Calculated properties

1. PdAu intermetallic [#51], neutral Pd on the Au site, 32-atom supercell: r²SCAN average DOS within approximately ±0.4 eV of the Fermi level 0.941 states/eV per atom
2. TiMo2NbC4 (titanium molybdenum niobium carbide) [#12]: vdW-DF3-opt2 average DOS within approximately ±0.2 eV of the Fermi level 0.277 states/eV per atom
3. CaLaNiCu intermetallic [#38]: PBEsol (remark: without LO-TO splitting) highest optical phonon frequency at Γ 185 cm^-1
4. U3Fe2Si7 (uranium iron silicide) [#10], substitutional Zr on the U site (next to 2 Fe and 12 Si), on 1 of 6 sublattice sites: PBEsol average DOS within approximately ±0.4 eV of the Fermi level 1.248 states/eV per atom, near-E_F spin polarization 40.85 %, total spin magnetic moment of the cell 5.45 μB, largest atomic spin magnetic moment 1.299 μB
5. BaIr intermetallic [#166]: PBEsol (remark: doubtful) average DOS within approximately ±0.2 eV of the Fermi level 1.190 states/eV per atom
6. Fe5CoGe6 (iron cobalt germanide) [#10], neutral vacant Ge site (next to 2 Co and 4 Fe), 24-atom supercell, referenced to the pure elements: r²SCAN (remark: doubtful: the cell may not be fully relaxed) E_form 1.26 eV
7. Zr2FeSi2 (zirconium iron silicide) [#12]: r²SCAN E_form -0.78 eV per atom
8. Pd2AgSe4 (palladium silver selenide) [#227], neutral Ag on the Se site, 56-atom supercell, referenced to the pure elements: optB88-vdW (remark: doubtful: it includes the strain energy of another functional's geometry) E_form 1.19 eV
9. Ag4Zn5 intermetallic [#139], substitutional Au on the Zn site (next to 4 Ag and 8 Zn), on 1 of 15 sublattice sites: r²SCAN substitution energy E_sub -0.23 eV
10. Sc5HfN6 (scandium hafnium nitride) [#12], (010) surface plane, t_film = 14.2 Å: r²SCAN average DOS within approximately ±0.2 eV of the Fermi level 0.184 states/eV per atom
11. CaAg2GeF8(010) surface [#65], t_film = 11.4 Å: r2SCAN+SOC EA 4.09 eV
12. ZnTe (zinc telluride) [#181], substitutional Zr on the Zn site, on 1 of 12 sublattice sites: vdW-DF (remark: doubtful: the moment doesn't fit the electron count, so bands are partly filled on this k-mesh) total spin magnetic moment of the cell 1.667 μB, largest atomic spin magnetic moment 1.261 μB